DFT results

formula; case; method; remark; activation barrier with respect to the separately adsorbed reactants [eV]
reaction Ru(CH2CHCHCH2)(PhEt)* + O* → Ru(PhEt)* + CH2CHCHCH2O* on Ru(10-15); PhEt: ethylbenzene; rev-vdW-DF2; "this method missed its lab check; only an estimate, as no saddle converged"; 0.99
the reaction MoO2Cl2* + SiH3* → MoO2Cl* + SiH3Cl* on Si-terminated Mo3Si(110); -; RPBE//rev-vdW-DF2; -; 0.81
the reaction CuI* + Si(CH3)3* → Cu* + SiI(CH3)3* on Cu(111); -; r²SCAN+rVV10//rev-vdW-DF2; "the same calculation in rev-vdW-DF2 missed its lab check; close to its periodic image, so may depend on the cell's size; the saddle is only one stage's, and another may be higher; DFT didn't follow the whole path"; 1.67
reaction HfNBr* + H* → HfN* + HBr* on Hf/N-terminated HfN(100); -; RPBE//rev-vdW-DF2; "the program warned about an electronic state; freeing the products takes more than this barrier; only an estimate, as no saddle converged; a reactant or product has no intact minimum"; 2.94
CH2CH* + O* → CH2C* + OH* step on the (110) surface of W; -; optB88-vdW//rev-vdW-DF2; the same calculation in rev-vdW-DF2 missed its lab check; 1.69
reaction NH* + O* → OH* + N* on Si-terminated ZrSi2(021) (axes c < a < b); -; r²SCAN+rVV10//rev-vdW-DF2; the same calculation in rev-vdW-DF2 missed its lab check; 1.19
the reaction RuH* + H* → Ru* + H2* on Ru/Si-terminated CsCl-type RuSi(110); -; optB88-vdW//rev-vdW-DF2; "the same calculation in rev-vdW-DF2 missed its lab check; a lower path, on which other bonds change too, may exist"; 1.35
CH3CHC(O)CCHC* + O* → CH2CHC(O)CCHC* + OH* step on the (110) surface of Mo; -; rev-vdW-DF2; this method missed its lab check; 1.42
reaction H2* + Br* → HBr* + H* on Si-terminated C54-TiSi2(111); -; r²SCAN+rVV10//rev-vdW-DF2; "the same calculation in rev-vdW-DF2 missed its lab check; DFT didn't follow the whole path"; 0.96
reaction Ti(N(CH3)2)3(NH2)(Cp)* + H* → Ti(N(CH3)2)2(NH2)(Cp)* + HN(CH3)2* on N/Ti-terminated TiN(100); -; RPBE//rev-vdW-DF2; "the saddle is only one stage's, and another may be higher; DFT didn't follow the whole path"; 0.75
the reaction cyclo[CCH(O)CH2CH2CCHCHCH]* + O* → cyclo[C(O)CCHCHCHCCH2CH2]* + OH* on Rh(211); -; rev-vdW-DF2; this method missed its lab check; 1.16
step TaBr2* + H* → TaBr* + HBr* on Al3Ta(110) with Al termination; -; rev-vdW-DF2; this method missed its lab check; 1.84
CCHCHCHC* + O* → CCHCCHC* + OH* step on the (111) surface of Ni; -; RPBE//rev-vdW-DF2; a much lower path may exist; 2.38
the reaction WO2Cl2* + SiH3* → WO2Cl* + SiH3Cl* on Si-terminated tetragonal WSi2(112); -; rev-vdW-DF2; this method missed its lab check; 1.15
AlCl3* + ScBr3* -> AlBrCl3* + ScBr2* on Al/Sc-terminated Al3Sc (111); -; optB88-vdW//rev-vdW-DF2; "the same calculation in rev-vdW-DF2 missed its lab check; only an estimate, as no saddle converged; further bonds break past the saddle; the top lies below the separated reactants or products"; 0.62
reaction of adsorbed TiHCl3 with adsorbed H to give adsorbed TiCl3 and adsorbed H2 on Al-terminated γ-TiAl(110); -; r²SCAN+rVV10//rev-vdW-DF2; "the same calculation in rev-vdW-DF2 missed its lab check; the saddle is only one stage's, and another may be higher; DFT didn't follow the whole path; the slab's lower magnetic state isn't used"; 1.54